Simulation summary

| Formula | Symmetry | Functional | Average distance from the Cs site to its 10 nearest neighbors [angstrom] |
|---|---|---|---|
| Cs2Te5 | No. 12 | HSE06 | 4.060 |